SevenNet-l3i5 (machine-learned potential) run on Zn2VSe2S2 (P-4), periodic 2/2 multilayer finished: ΔE_f = -0.64 eV/atom
r²SCAN run on intermetallic MgLa2CoCd (P4/mmm) finished: ΔE_f = -0.15 eV/atom
MS-B86bl run on MgPd3Cu2 (P-3m1) (remark: doubtful: it includes the strain energy of another functional's geometry) finished: ΔE_f = -0.37 eV/atom
PET-OMat-S (machine-learned potential) run on intermetallic Sr2MgGa7 (P-4m2) finished: ΔE_f = -0.41 eV/atom
SevenNet-0 (machine-learned potential) run on intermetallic VCrW6 (Pmmm), periodic 1/1 multilayer finished: ΔE_f = -0.10 eV/atom
r²SCAN run on Zr6Si2BC (Amm2), periodic 2/2 multilayer finished: ΔE_f = -0.80 eV/atom
SCAN+rVV10 run on Nb2C (niobium carbide) (P-3m1) finished: ΔE_f = -0.59 eV/atom; vs lab value: Nb2C (phase not stated): formation enthalpy -45.4 kcal/mol (298 K)
HSE06 run on LaYCd6 (P4/mmm), 3 + 3 superlattice finished: ΔE_f = -0.35 eV/atom
r²SCAN run on AuMnS2 (gold manganese sulfide) (P2/c) (remark: doubtful: it includes the strain energy of another functional's geometry) finished: ΔE_f = -0.45 eV/atom
r2SCAN+D3(BJ) run on BaAuSi (barium gold silicide) (P-6m2) (remark: doubtful: it includes the strain energy of another functional's geometry) finished: ΔE_f = -0.64 eV/atom
BLYP run on intermetallic Zr2Co2Ni (Immm) (remark: doubtful: it includes the strain energy of another functional's geometry) finished: ΔE_f = -0.34 eV/atom
r²SCAN run on Mn2N (manganese nitride) (Pnnm) (remark: doubtful: it includes the strain energy of another functional's geometry) finished: ΔE_f = -0.31 eV/atom
SevenNet-0 (machine-learned potential) run on HfFeZn4 (F-43m) finished: ΔE_f = -0.04 eV/atom
HSE06 run on ordered CuAl0.5Ga0.5O2 (P2/c), periodic 2/2 multilayer finished: ΔE_f = -1.80 eV/atom
r²SCAN run on TiPdGe (titanium palladium germanide) (Pnma) finished: ΔE_f = -0.74 eV/atom
GGA-PBEsol run on A15 Cr3Ge finished: ΔE_f = -0.17 eV/atom
HSE06 run on TiAlRu (Pmmm), 1 + 1 superlattice finished: ΔE_f = -0.67 eV/atom
rVV10 run on ordered Si0.5Ge0.5S2 (P-3m1), periodic 1/1 multilayer finished: ΔE_f = -0.44 eV/atom
GGA-PBEsol run on In3Ga3As2Sb4 (C222), periodic 2/2 multilayer finished: ΔE_f = 0.02 eV/atom
GGA-PBEsol run on RuWCo2 (P2/m), 4 + 4 superlattice finished: ΔE_f = 0.03 eV/atom
PET-OMat-S (machine-learned potential) run on WCo4Pt (F-43m) finished: ΔE_f = -0.03 eV/atom
GGA-PBEsol run on BaSrNi2Zn2Si2Ge2 (C222), 1 + 1 superlattice finished: ΔE_f = -0.43 eV/atom
AM05 run on Pd2NiPtSi2 (palladium nickel platinum silicide) (P21/m), periodic 4/4 multilayer (remark: doubtful: it includes the strain energy of another functional's geometry) finished: ΔE_f = -0.72 eV/atom
vdW-DF-cx run on Ag3Pt (Pm-3m) (remark: doubtful: it includes the strain energy of another functional's geometry) finished: ΔE_f = 0.02 eV/atom
HSE06 run on Y3TiO (Pm-3m) (remark: doubtful: it includes the strain energy of another functional's geometry) finished: ΔE_f = -1.11 eV/atom
GGA-PBEsol run on W2SiGe3 (Amm2) finished: ΔE_f = -0.12 eV/atom
r2SCAN+D3(BJ) run on GeAsSe (C2/m) finished: ΔE_f = -0.14 eV/atom
PET-OMat-S (machine-learned potential) run on intermetallic Au6CuPdIn2 (P3m1), periodic 1/1 multilayer finished: ΔE_f = -0.07 eV/atom
GGA-PBEsol run on Ti2Si (titanium silicide) (P4/nmm) finished: ΔE_f = -0.69 eV/atom
r2SCAN+SOC run on V2Ru3Ir3 (R-3m), 1 + 1 superlattice (remark: doubtful: it includes the strain energy of another functional's geometry) finished: ΔE_f = -0.35 eV/atom
GGA-PBEsol run on Ni3Bi (Pm-3m) finished: ΔE_f = 0.14 eV/atom
r²SCAN run on intermetallic YLu (P-6m2), periodic 1/1 multilayer finished: ΔE_f = 0.01 eV/atom